According to r2SCAN+D3(BJ), a sheet of NaSbSeTe (-2.4% uniaxial strain along a shortest lattice vector) has an electron affinity of 4.31 eV.
At the PBE level, NbSi8W3 (No. 65) shows an average DOS within approximately ±0.4 eV of the Fermi level of 0.236 states/eV per atom.
According to PBE+D3(BJ), PtS2Se2V (No. 156) (lattice parameters set to SnPtS2Se2 values) has an average DOS within approximately ±0.4 eV of the Fermi level of 0.552 states/eV per atom, a spin polarisation near the Fermi level of 75.00 % and a largest single-site spin moment (m_max) of 1.437 Bohr magnetons.
According to PBE+rVV10L, KNaMgF4 (I4mm) (-3.6% biaxial strain in the (001) plane) has a theoretical minimum direct band gap of 6.464 eV.
According to PBE, Na2AgBi3S6 (C2/m) (-0.5% biaxial strain in the (001) plane) has a lattice parameter along the a axis of 20.87 Å, a lattice parameter b of 4.033 Å, a lattice constant c of 7.158 Å, a mass density of 5.674 g/cm3, a mean nearest-neighbour distance of 2.812 Å and a d_min(Na–first shell) of 2.877 Å.
At the LDA level, TaNbP2 (Pmm2) shows an average DOS within approximately ±0.2 eV of the Fermi level of 0.198 states/eV per atom.
At the PBE level, rutile SnO2 (P42/mnm) (+1% biaxial strain in the (001) plane) shows an energy difference ΔE with respect to the unstrained lattice of 1.717 meV/atom and a mean in-plane normal stress in the tension-positive convention of 2.529 GPa.
According to AM05, CdGe2O6Zn (No. 146) has a volume of 10.7 A^3/atom.
At the r2SCAN level, fluorite-type lutetium dihydride (No. 225) (-1% (001) biaxial strain) shows an average DOS within approximately ±0.2 eV of the Fermi level of 0.181 states/eV per atom, a mean Fermi velocity ⟨vF⟩ of 7.693 10⁵ m/s, an energy difference ΔE with respect to the unstrained lattice of 1.573 meV/atom and a mean in-plane normal stress in the tension-positive convention of -1.649 GPa.
According to revPBE, a freestanding sheet of platinum ditelluride (both in-plane lattice constants changed by +1%) (remark: without LO-TO splitting) has a highest optical phonon frequency at Γ of 170 1/cm.
At the WC level, tetragonal zircon BiVO4 (I41/amd) shows a conduction-band effective mass of 1.18 m_0.
At the MS2 level, beta-Ga2O3 (C2/m) (remark: doubtful: it includes the strain energy of another functional's geometry) shows an E_form of -1.84 eV/atom. Experiment gives it a formation enthalpy of -259.9 kcal/mol (298 K).
At the WC level, AuInO (No. 123) shows an average DOS within approximately ±0.2 eV of the Fermi level of 0.340 states/eV per atom and a mean Fermi velocity ⟨vF⟩ of 6.293 10⁵ m/s.
At the PET-MAD-S 1.6 (machine-learned potential) level, HfNbTi2Si4 (Pmmm) (at 10 GPa) shows a volume of 14.5 A^3/atom.
According to PBE, Cd2Mg3S4Te (R3m) has a reciprocal of the direction-averaged inverse hole effective mass of 0.310 m_0.
According to MACE-MPA-0 (machine-learned potential), BiLaNa (No. 139) has a volume of 36.0 A^3/atom.
According to PBE, brookite titanium(IV) oxide (+3.6% shear deformation between [010] and [001]) has an energy difference ΔE with respect to the unstrained lattice of 3.068 meV/atom and a shear stress of 2.474 GPa.
According to AM05, a freestanding sheet of BrClP2Zr2 (remark: doubtful: the gap is so narrow that the bands may be crossed or inverted) has a theoretical minimum direct band gap of 0.817 eV.
At the LDA level, Co3La2 (No. 64) shows a magnetic moment of 0.39 μB/atom.
At the PET-OMat-S (machine-learned potential) level, Ta2WC3 (Cmcm) shows a bulk modulus K of 324 GPa.
At the PBEsol level, Ba2O6TiZr (No. 123) (-0.75% strain applied along the [110] axis) shows a volume of 13.6 A^3/atom.
At the PBEsol level, Hg2Pt (No. 123) (-1.5% strain applied along the [110] axis) shows an average DOS within approximately ±0.2 eV of the Fermi level of 0.332 states/eV per atom, an energy difference ΔE with respect to the unstrained lattice of 0.404 meV/atom and a uniaxial normal stress (compression negative) of -0.464 GPa.
According to PBEsol, anatase HfO2 (I41/amd) (remark: doubtful) has a lattice constant c of 10.46 Å.
At the PET-OMat-S (machine-learned potential) level, AlB3N3P (No. 8) shows a Voigt–Reuss–Hill shear modulus of 138.3 GPa and a VRH Young's modulus of 341.3 GPa.
At the LAK level, CuIn2 (No. 12) shows an average DOS within approximately ±0.2 eV of the Fermi level of 0.313 states/eV per atom and a mean Fermi velocity ⟨vF⟩ of 11.25 10⁵ m/s.
At the LDA level, MoNaS3 (No. 221) shows a lowest q = 0 optical phonon frequency ν_opt (minus sign if imaginary) of -58.55 1/cm.
At the PBEsol level, C8HfSi7 (No. 156) shows a theoretical minimum direct band gap of 1.236 eV.
At the LDA level, ZnSiN2 (R3m) (remark: doubtful: it includes the strain energy of another functional's geometry) shows an E_form of -0.82 eV/atom.
According to PBE+D3(BJ), A-lanthanum sesquioxide ((0001) biaxial strain, ε∥ = +1%, ε⊥ = 0) has a theoretical minimum direct band gap of 3.955 eV. When La2O3 (C-form, Ia-3) is measured, the optical gap is 5.6 eV (film, onset of strong absorption, UV absorption edge).
At the MACE-MPA-0 (machine-learned potential) level, Al2B2N3P (No. 6) shows a bulk modulus K of 156 GPa.
At the CHGNet 0.3.0 (machine-learned potential) level, Pb2SeSnTe2 (No. 44) shows a volume of 32.8 A^3/atom.
At the PBEsol level, Al3AsGaSb3 (No. 8) ((100) biaxial strain, ε∥ = +2%, ε⊥ = 0) (remark: doubtful: the gap is so narrow that the bands may be inverted) shows a reciprocal of the direction-averaged inverse hole effective mass of 0.084 m_0.